Computed values

Calculations on As2 La1 O8 Sc1 (I4̄m2, tetragonal) with GGA-PBE yield a volume per atom of 13.8 Å3/atom. Calculations on a freestanding sheet of Hf1 Sr1 Te6 (Amm2, orthorhombic) (1-layer) with r2SCAN+D3(BJ)-ATM (remark: doubtful) yield an electron work function of 4.53 eV. With SevenNet-0 (machine-learned potential), we obtain for a neutral sodium-site vacancy (V(Na)) (site 3 of 4) in Br1 Cl5 Na6 (P2/m, monoclinic) (24 atoms per supercell, pure elements as reference) an E_f of 3.49 eV. With PBE+D3(BJ), we obtain for Ag1 I4 In1 (P2/m, monoclinic) a mean spacing of neighbouring layers of 6.711 Å. Calculations on a freestanding sheet of H1 Si3 (H → Cl in the outermost H layer) with r²SCAN yield a valence band maximum below the vacuum level of 5.90 eV. With GGA-PBE, we obtain for nickel-site iron (Fe(Ni)) in Ni1 Si1 V1 (F4̄3m, cubic) (25% Fe-doped) a M_tot per cell of 1.454 Bohr magnetons and a maximum spin magnetic moment on a single atom of 0.314 Bohr magnetons. Calculations on a neutral hafnium-site vacancy (V(Hf)) (14-fold site) in Cu1 Hf10 Sn7 (P3̄1m, trigonal) (36 atoms per supercell, pure elements as reference) with PET-MAD-S 1.6 (machine-learned potential) yield an E_f of 2.29 eV. With GGA-PBEsol, we obtain for Nb1 O5 V1 (P2/m, monoclinic) an enthalpy of formation of -2.45 eV/atom. Calculations on the (1 0 0) surface of Nb1 O4 Ti1 (Cmmm, orthorhombic) (9.9 Å thick layer) with GGA-PBEsol yield a surface formation energy of 0.95 J/m^2. Calculations on ordered Sb₂Se₁.₅Te₁.₅ (C2/m, monoclinic) with GGA-PBE yield a lowest ω_opt(Γ) (< 0 if imaginary) of 27.28 cm⁻¹. With MACE-MPA-0 (machine-learned potential), we obtain for Mg1 S3 Zn2 (Cc, monoclinic) an enthalpy of formation of -1.01 eV/atom. With GGA-PBEsol, we obtain for antimony-site tin (Sn(Sb)) in cubic gallium antimonide (site fraction 1/16) a length of lattice vector a of 6.108 Å, an average of the 4 shortest interatomic distances from the doping site of 2.604 Å and a relative variation of the volume per atom of -0.217 %. With optB88-vdW, we obtain for the (1 1 0) surface of half-Heusler ZrPtSn (13.6 Å thick layer) (remark: doubtful: it includes the strain energy of another functional's geometry) a surface formation energy of 1.91 J/m^2. With GGA-PBE, we obtain for Cd1 In1 Ni2 Zr1 (Cmmm, orthorhombic) (remark: doubtful: it includes the strain energy of another functional's geometry) an enthalpy of formation of -0.20 eV/atom. With GGA-PBEsol, we obtain for ruthenium-site copper (Cu(Ru)) in Al2 Ni1 Ru1 (P4/mmm, tetragonal) (site fraction 1/8) (remark: doubtful: it includes the strain energy of another functional's geometry) a substitution energy of 0.85 eV. Calculations on the (112̄0) surface of Al1 S1 Se1 Tl1 (R3m, rhombohedral) (7.3 Å thick layer) with r²SCAN yield a valence band maximum below the vacuum level of 5.73 eV. Calculations on In2Ga3AlP6 (C2) with GFN1-xTB (tight binding) yield a G_Hill of 34.60 GPa, a Young's modulus (Voigt–Reuss–Hill average) of 89.47 GPa, an ω_max(Γ) of the simulation cell of 381.4 cm⁻¹, a νH of 0.293, a hardness (Vickers, empirical estimate) of 5.225 GPa and a vL (polycrystal) of 5.513 km s⁻¹. With SevenNet-0+D3(BJ) (machine-learned potential), we obtain for oxygen-site fluorine (F(O)) in scheelite-type calcium selenate (site fraction 1/16) a substitution energy of -0.93 eV. Calculations on copper-site lead (Pb(Cu)) in chalcopyrite copper indium sulfide (site fraction 1/8) with GGA-PBEsol yield a substitution energy of 1.71 eV. Calculations on neutral indium on the tantalum site (In(Ta)) in wolframite indium tantalate (24-atom supercell) with PBE0 yield a calculated largest energy gap near the Fermi level of 3.773 eV, a calculated E_gap (HOMO-LUMO) of 1.582 eV, a M_tot per cell of 2 Bohr magnetons and a maximum spin magnetic moment on a single atom of 0.673 Bohr magnetons. Calculations on zinc-blende gallium arsenide with PBE0@PBE yield a calculated Eg of 1.48 eV. Measurements on it find a band gap of 1.4 eV (zincblende). With PET-OMat-S (machine-learned potential), we obtain for In1 S1 Se3 Zn3 (P4/mmm, tetragonal) an enthalpy of formation of -0.41 eV/atom. Calculations on the (100) surface of CaN2 (I4/mmm) (8.9 Å film) with GGA-PBEsol yield a surface formation energy of 0.67 J/m^2. Calculations on C2 Nb1 Zr1 (P4/mmm, tetragonal) with GGA-PBE yield a density of states N(E) averaged over approximately EF ± 0.4 eV of 0.304 states/eV per atom. With GFN1-xTB (tight binding), we obtain for ordered Si₁.₅Ge₀.₅C (Cm, monoclinic) (remark: doubtful: it relaxed to a cell whose proportions differ from the given one's by over 8%) a volume per atom of 14.6 Å3/atom. With r²SCAN, we obtain for a neutral silicon-site vacancy (V(Si)) (site 1 of 2) in ordered Sn₀.₂₅Si₀.₇₅O₂ (Cmmm, orthorhombic) (24-atom supercell) a M_tot per cell of 4 Bohr magnetons and a maximum spin magnetic moment on a single atom of 0.542 Bohr magnetons. Calculations on Ge1 N4 Si1 Sn1 (Pm, monoclinic) with r²SCAN yield a mean Ge–neighbor distance (4 nearest neighbors) of 1.875 Å and a mean Si–neighbor distance (4 nearest neighbors) of 1.760 Å. With r²SCAN, we obtain for selenium-site chlorine (Cl(Se)) (site 4 of 5) in Pt3 S1 Se5 (P3m1, trigonal) (20% Cl-doped) a density of states N(E) averaged over approximately EF ± 0.4 eV of 0.423 states/eV per atom. Calculations on neutral phosphorus on the gallium site (P(Ga)) (site 2 of 6) in As2 Ga3 P1 (P3m1, trigonal) (36-atom supercell) with GGA-PBEsol yield an average displacement of first-nearest-neighbor atoms away from the defect site of 0.052 Å and a largest host-atom relaxation distance of 0.084 Å. Calculations on sulfur-site tellurium (Te(S)) (site 4 of 4) in Mo1 S8 Ta1 W2 (P6̄m2, hexagonal) (site fraction 1/24) with TPSS (remark: doubtful: it includes the strain energy of another functional's geometry) yield a substitution energy of 1.40 eV. Calculations on the (0 0 1) surface of zinc metastannate (C2/m, monoclinic) (18.0 Å thick layer) with rigid-ion Morse (force field) yield a surface formation energy of 1.07 J/m^2. With DFT-LDA, we obtain for Cs2AlGaS4 (C2) a hole effective mass (harmonic mean over directions) of 1.810 m_0, an ω_max(Γ) of the simulation cell of 475.6 cm⁻¹ and a CsGaS₂–CsAlS₂ mixing energy (C2/c endmembers as reference) of 1.163 meV/atom.